Calculated properties

crystal; space group; theory; remark; energy of mixing from InGaAsSb and InGaPSb in the Pm structure [meV/atom]
In3Ga3AsP2Sb3; Pm; hybrid DFT (HSE06); doubtful: it includes the strain energy of another functional's geometry; 3.484